Computed values

Compound; Space group; Case; Theory; Result; expt.
WPt5; P-62m; +1% uniaxial strain along [1-100]; DFT (LDA); electronic density of states near the Fermi level (within about 0.2 eV) 1.100 states/eV per atom; -
LaRu2Ga2C; P4/mmm; -; r²SCAN+SOC; electronic density of states near the Fermi level (within about 0.2 eV) 0.551 states/eV per atom; -
Ni2S; Cmcm; fixed Ni2Se cell; HSEsol; electronic density of states near the Fermi level (within about 0.2 eV) 0.497 states/eV per atom; -
NbRh3Ga2; P4/mmm; -; DFT-r2SCAN; electronic density of states near the Fermi level (within about 0.2 eV) 0.321 states/eV per atom; -
S3Sr2Y; P-3m1; fixed Ca2YS3 cell; OFR2; electronic density of states near the Fermi level (within about 0.2 eV) 0.218 states/eV per atom; -
Au2BiGe2Sb; Pm; uniaxially strained by -0.5% along [001]; DFT-PBEsol; electronic density of states near the Fermi level (within about 0.2 eV) 0.436 states/eV per atom; -
CuS3Sr2; Immm; -; DFT-PBEsol; electronic density of states near the Fermi level (within about 0.2 eV) 0.112 states/eV per atom; -
C3VW2; Cm; -; DFT-r2SCAN; "electronic density of states near the Fermi level (within about 0.2 eV) 0.547 states/eV per atom; orientationally averaged unscreened plasma frequency 4.045 eV; product of resistivity and electron mean free path, averaged over directions 11.27 10⁻¹⁶ Ω m²"; -
Ta2PdAuAl2; C2/m; -; WC; electronic density of states near the Fermi level (within about 0.2 eV) 0.587 states/eV per atom; -
CaMgIn; P4/nmm; at 1 GPa; DFT-PBEsol; electronic density of states near the Fermi level (within about 0.2 eV) 0.430 states/eV per atom; -
AlAu2LiZn; P3m1; -; DFT-PBEsol; "electronic density of states near the Fermi level (within about 0.2 eV) 0.319 states/eV per atom; isotropic shear modulus μ (Hill approximation) 32.78 GPa; polycrystalline Young's modulus (Hill) 87.69 GPa; elastic stiffness constant C11 118.7 GPa; elastic stiffness constant C12 54.91 GPa; elastic stiffness constant C13 68.99 GPa"; -
In2NPt6; Fm-3m; -; DFT-r2SCAN; electronic density of states near the Fermi level (within about 0.2 eV) 0.599 states/eV per atom; -
AlCoNiTi; Pmmm; -; HLE17; "electronic density of states near the Fermi level (within about 0.2 eV) 0.788 states/eV per atom; average v_F 3.303 10⁵ m/s"; -
Ca2NiPd; Fm-3m; fixed Ca2PtPd cell; DFT-PBEsol; electronic density of states near the Fermi level (within about 0.2 eV) 0.431 states/eV per atom; -
FeHfInIr; F-43m; -; DFT (LDA); "electronic density of states near the Fermi level (within about 0.2 eV) 0.245 states/eV per atom; average v_F 2.588 10⁵ m/s"; -
FeGe2; I4/mcm; -; r²SCAN+rVV10; "electronic density of states near the Fermi level (within about 0.2 eV) 0.392 states/eV per atom; spin polarisation of the electronic states near the Fermi level -9.23 %; largest single-site spin moment (m_max) 2.001 μ_B"; ordered moment 1 μB (for Fe, 4.2 K, approximate)
NiRhSc2; P4/mmm; fixed Sc2RhPd cell; DFT-r2SCAN; "electronic density of states near the Fermi level (within about 0.2 eV) 0.498 states/eV per atom; average v_F 5.270 10⁵ m/s"; -
AgBaInMg2; I4mm; -; vdW-DF; electronic density of states near the Fermi level (within about 0.2 eV) 0.775 states/eV per atom; -
AuInNi; F-43m; fixed AuAgIn cell; DFT-r2SCAN; "electronic density of states near the Fermi level (within about 0.2 eV) 0.897 states/eV per atom; average v_F 4.597 10⁵ m/s; largest single-site spin moment (m_max) 0.431 μ_B"; -
CoNi2; I4/mmm; -0.5% biaxial strain in the (001) plane; DFT-r2SCAN; "electronic density of states near the Fermi level (within about 0.2 eV) 0.816 states/eV per atom; average v_F 3.973 10⁵ m/s; spin polarisation of the electronic states near the Fermi level -63.82 %; largest single-site spin moment (m_max) 1.974 μ_B; ΔE vs. the undeformed cell 0.503 meV/atom; average in-plane stress (tensile positive) -1.637 GPa"; -
Ag3Mo2Ru3; Amm2; -; DFT-PBEsol; "electronic density of states near the Fermi level (within about 0.2 eV) 0.678 states/eV per atom; isotropic shear modulus μ (Hill approximation) 86.61 GPa; polycrystalline Young's modulus (Hill) 226.6 GPa; isotropic Poisson ratio (VRH) 0.308; isotropic aggregate V_P 5.250 km s⁻¹; v_t (polycrystal) 2.764 km s⁻¹"; -
Ti2Pd3; C2/m; -; DFT-r2SCAN; "electronic density of states near the Fermi level (within about 0.2 eV) 0.957 states/eV per atom; orientationally averaged unscreened plasma frequency 3.321 eV; product of resistivity and electron mean free path, averaged over directions 12.79 10⁻¹⁶ Ω m²"; -
Ag2La3Ni; P4/mmm; -; DFT-HSE06; electronic density of states near the Fermi level (within about 0.2 eV) 0.824 states/eV per atom; -
AgGaNSr; P4/nmm; -; DFT-HSE06; electronic density of states near the Fermi level (within about 0.2 eV) 0.225 states/eV per atom; -
CrNTi; P4/nmm; -; r²SCAN+rVV10; electronic density of states near the Fermi level (within about 0.2 eV) 0.545 states/eV per atom; -
Ca2CuGaRh; Imm2; at a pressure of 0.5 GPa; r²SCAN+SOC; electronic density of states near the Fermi level (within about 0.2 eV) 0.471 states/eV per atom; -
Mo5Ta3; P4mm; -; DFT-PBEsol; "electronic density of states near the Fermi level (within about 0.2 eV) 0.536 states/eV per atom; isotropic shear modulus μ (Hill approximation) 109.5 GPa; polycrystalline Young's modulus (Hill) 287.3 GPa; elastic stiffness constant C11 449.4 GPa; elastic stiffness constant C12 165.4 GPa; elastic stiffness constant C13 161.4 GPa"; -
As2SiZn; R3m; -; SCAN; electronic density of states near the Fermi level (within about 0.2 eV) 0.110 states/eV per atom; -
CGe2Sn; R3m; -; r²SCAN+SOC; electronic density of states near the Fermi level (within about 0.2 eV) 0.043 states/eV per atom; -
MoNiW2; P4/mmm; -; TM; "electronic density of states near the Fermi level (within about 0.2 eV) 0.818 states/eV per atom; average v_F 5.149 10⁵ m/s"; -
Mo2Ta; Cmmm; -; AM05; electronic density of states near the Fermi level (within about 0.2 eV) 0.495 states/eV per atom; -
C3Hf4N; Pm-3m; -; DFT (LDA); electronic density of states near the Fermi level (within about 0.2 eV) 0.182 states/eV per atom; -